Calculated properties

An In atom (neighbours O at 2.07, 2.12, 2.18 and 2.34 Å; nearest metal Ga at 3.28 Å; 2.12 Å from the defect) with the most spin in its sphere at an O vacancy with one H 2.6 Å away (charge 0; as H on metal; the missing O was bonded to 4 In; the metals nearest to the vacant site are In at 2.1 Å, In at 2.2 Å, In at 2.6 Å, In at 2.7 Å and Ga at 3.6 Å) in amorphous InGaZnO4 of low density (5.53 g/cm³) was studied in DFT (r2SCAN) (remark: not checked against measurements; a learned potential made the glass; this method's Ga and In couplings were 30 to 70% too small in two measured radicals; the isotropic part lacks core polarization; this form is never the stable one in HSE06), where its isotropic ¹¹⁵In hyperfine coupling equals 2727 MHz, its principal ¹¹⁵In hyperfine value (smallest in size) equals 2638 MHz, its principal ¹¹⁵In hyperfine value (middle in size) equals 2642 MHz and its principal ¹¹⁵In hyperfine value (largest in size) equals 2902 MHz.

the aqueous equilibrium [Ag(C2H2N3)(H2O)] + C2H2N3⁻ ⇌ [Ag(C2H2N3)2]⁻ + H2O (ligand, in any protonation state: 1,2,4-triazole) was studied in DLPNO-CCSD(T)/CBS//B3LYP-D4 plus ωB97M-V/SMD solvation with no outer waters (remark: the same calculation in ωB97M-V/SMD missed its lab check; the method's mean absolute error on like measurements is 9.5 log units), where its log10 of the binding constant at 25 °C equals 10.3.

the reaction intermediate for cleavage of the Hf–O bond in Hf(OH)₃-OHf(OH)₃ (HfO₂ cluster model) by HF in aqueous solution (2 further explicit waters, etchant at 1 mol/L, a path on which the metal first binds the new group; at this point: with the bond whole and a new group other than water on the metal) was studied in ωB97M-V/SMD//B3LYP-D4, where its Hf-O Wiberg bond order (bond to the leaving group) equals 0.49, its intrinsic atomic orbital charge on the central Hf equals 1.77 e, its intrinsic atomic orbital charge on the leaving O equals -0.82 e and its Hf-F Wiberg bond order (new bond) equals 0.65.

Within PBEsol on HSE06 geometries, the Al–W complex (AlZr–WHf) in ordered Hf₀.₅Zr₀.₅O₂ (Pc) (polar orthorhombic phase, Hf and Zr in alternate (001) planes, charge -2, spin 3/2, about C1 symmetry) is found to have a net spin on all the Al atoms of 0.01 electrons, a net spin on all the Hf atoms of 0.06 electrons, a net spin on all the O atoms of 0.71 electrons, a net spin on all the W atoms of 2.01 electrons and a net spin on all the Zr atoms of 0.21 electrons.

Zn_Hf point defect close to the interface of amorphous HfO₂ on amorphous InGa₃Zn₂O₈ (5.6 Å into the amorphous HfO2 from interface 2, at a site bonded to 7 O) was studied in hybrid DFT (HSE06) (remark: one site in one model; a metastable level; includes a wider rearrangement of the stack; not converged with the cell's size; this method missed its lab check), where its transition level above valence band of amorphous InGa3Zn2O8 (-1/-2) equals 1.14 eV, its transition level below conduction band of amorphous InGa3Zn2O8 (-1/-2) equals 1.72 eV, its transition level above valence band of amorphous HfO2 (-1/-2) equals 1.03 eV and its transition level below conduction band of amorphous HfO2 (-1/-2) equals 4.52 eV.

Within rev-vdW-DF2, an ordered monolayer of the sulfonic acid C10H5F17O3S (R-SO3H → RSO3* + H*, R = 1H,1H,2H,2H-perfluorodecyl, H* on a surface anion) on bare rutile GeO₂(110) (3.74 molecules per nm², 2 per cell) (remark: this kind of calculation missed its lab check; sensitive to the slab's thickness; such changes were mostly too negative) is found to have a change in work function on coating (the step in the vacuum level, with no band bending) of -0.19 eV.

a single Sn-for-Mo substitution 4.6 Å deep in the Mo/Si-terminated (110) slab of tetragonal MoSi₂ was studied in rev-vdW-DF2 (remark: this method missed its lab check on pure metals), where its substitution energy (Sn taken from solid α-Sn, Mo returned to solid Mo) equals 5.44 eV.

Within hybrid DFT (HSE06), Si on C's site next to interstitial F in 4H-SiC (P63mc) (on the hexagonal site of C, net spin 0 μB at charge +1 and 1 μB at charge 0, in a metastable form at charge +1) (remark: one charge is never the lowest (negative U); the carrier changes its orbital on the way; one vibration describes it poorly; such barriers missed their lab check, and real ones can be far lower) is found to have a classical capture barrier from the configuration-coordinate curves (hole capture at charge 0) of 0.19 eV.

Within DD-PBE0 on HSE06 geometries, Li on Al's site next to a vacancy of N in wurtzite AlN (P63mc) (charge 0, spin 1/2, about Cs symmetry, nucleus: Al with 4 N at 1.86 to 1.91 Å, 3.0 Å from the atom with the most spin, mean of 2 alike) (remark: rough, as it's sensitive to the k-mesh; the isotropic part lacks core polarization) is found to have an isotropic ²⁷Al hyperfine coupling a of 10.9 MHz and an axial ²⁷Al hyperfine coupling b (A∥ = a + 2b) of 0.82 MHz.

Ar at an interstitial site (Arᵢ) in GaSb-I (in the growth that favours it most, with chemical potentials relative to the elements of 0 eV for Ar) was studied in r2SCAN+rVV10 with HSE06 band edges (remark: an unsure finite-size correction; a lower state may be missing; not checked against measurements), where its formation energy with Fermi level at valence band top (charge 0) equals 3.17 eV and its formation energy with Fermi level in mid gap equals 3.17 eV.

CO₂ on a Si(100)-(2×1) slab whose dimer atoms each carry one F (coverage 0.85 per nm², reacted: 1 of its O on 1 Si, its C on 1 Si, inserted into a surface bond, and in the surface 1 Si-Si bond opened) was studied in RPBE-D3//r2SCAN+rVV10 (remark: not checked against measurements; other products may be lower), where its reactive adsorption energy from the gas (negative if exothermic) equals -0.19 eV.

Within one-shot HSE06 on r2SCAN+rVV10 orbitals and geometries, a (110)-cut slab of alpha-PbO₂-type TiO₂ (Pbcn) with 4 cationic layers and vacuum on both sides (indexed on a 4.5 × 5.5 × 4.9 Å cell, with 3 H2O taken up on each face per 35 Å² cell) (remark: not checked against measurements; some molecules are loosely bound and turn easily; sensitive to the arrangement of H) is found to have a change in ionisation energy from the bare film (from the bulk band edge, mean of both faces) of -0.45 eV.

Within hybrid DFT (HSE06), Mn at an interstitial site (Mnᵢ) in FeSi-type RuSi (P2₁3) (remark: a lower state may be missing; a charge may not be stable; this method missed its lab check) is found to have a highest stable charge of 2 e and a lowest stable charge of -1 e.

wurtzite ZnO with Zr on 2.08% of the cation sites and compensating vacancies on 2.08% of the cation sites (stress-free, one quasi-random Zn46ZrO48 cell) was studied in hybrid DFT (HSE06) (remark: the same calculation in r2SCAN+rVV10 missed its lab check), where its optical permittivity perpendicular to c equals 3.71 and its optical permittivity along c equals 3.77.

Within TASK, V_O with added S near the a-HfO₂/a-InGaZn₄O₇ interface (0.2 Å into the amorphous HfO2 from interface 1) (remark: one site in one model; a metastable level in HSE06; the defect moves or rebonds away from this site; includes a wider rearrangement of the stack; its depth differs with its charge; the same calculation in HSE06 missed its lab check) is found to have a transition level above valence band of amorphous InGaZn4O7 (+4/+3) of 2.11 eV.

H solute at the fcc Ir Σ3 (111)[11̄0] STGB (coherent twin) (interstitial, 1.3 solute atoms per nm²) was studied in PBEsol + Landauer transport (remark: the same calculation in r2SCAN missed its lab check on pure metals' clean boundaries; the solute hardly binds there; the solute's site lies off the boundary plane; may not be converged), where its specific resistance added to the clean boundary's equals 0.0032 fΩ m², its specific resistance equals 0.0997 fΩ m², its mean electron reflection probability equals 16.0 % and its Landauer conductance per area equals 1.608 ×10¹⁵ S/m².